LuLa3S6 (space group P3m1); PET-OMAD-S+D3(BJ) (machine-learned potential) (remark: doubtful: it relaxed to a cell whose proportions differ from the given one's by over 8%); elastic constant C44: 29.79 GPa; Poisson's ratio (Hill average): 0.368; longitudinal speed of sound in a polycrystal: 3.974 km/s; transverse speed of sound in a polycrystal: 1.817 km/s; elastic Debye temperature: 213.0 K
RbCsTe (space group P4/nmm); PET-MAD-S 1.6 (machine-learned potential); elastic constant C44: 5.71 GPa; Poisson's ratio (Hill average): 0.273; longitudinal speed of sound in a polycrystal: 2.404 km/s; transverse speed of sound in a polycrystal: 1.344 km/s; elastic Debye temperature: 116.7 K